First-principles data

[PBEsol ΔSCF on r2SCAN+rVV10 geometries] α-cristobalite SiO2(101) slab with single (Q3) silanols at a coverage of 4.9 nm⁻², O atom (in C8H21HfO4; bonded to C and Hf; one of 3 alike) of reacted Hf(OEt)4 (turned into C8H21HfO4 (with H from the slab, on O)), surface concentration Γ = 0.61 nm⁻² (remark: its lab check passed, but had no case like this; other products may be lower): core-level O 1s binding energy (from the vacuum level of the adsorbate-free surface, calibrated to one measured line) = 536.28 eV, core-level O 1s binding-energy shift (relative to the substrate's own line) = -1.67 eV
[r2SCAN ΔSCF on r2SCAN+rVV10 geometries] clean m-HfO2(-111), O atom (bonded to N, and to Hf of the surface) of intact adsorbed N2O, surface concentration Γ = 0.76 nm⁻² (remark: its lab check passed, but had no case like this; less sure, as electrons probably drifted into a level that the hole pulls down): core-level O 1s binding energy (from the vacuum level of the adsorbate-free surface, calibrated to one measured line) = 541.15 eV, core-level O 1s binding-energy shift (relative to the substrate's own line) = 5.67 eV, final-state (screening) part of the O 1s shift (relative to the substrate's own line) = 1.87 eV
[PBEsol ΔSCF on r2SCAN+rVV10 geometries] amorphous Al2O3 with 7.2 OH per nm², surface O atom (bonded to H and 2 Al, and to Hf of the adsorbate; donating an H bond to O; 1.3 Å below the adsorbate-free surface's top heavy atom) beside intact adsorbed HfBr4, coverage 0.90 per nm² (remark: its lab check passed, but had no case like this; one small patch, and a learned potential made the glass; the surface is metastable, as it has a lower form; a bond of the surface opens): core-level O 1s binding energy (from the vacuum level of the adsorbate-free surface, calibrated to one measured line) = 537.25 eV, core-level O 1s binding-energy shift (relative to the substrate's own line) = 1.21 eV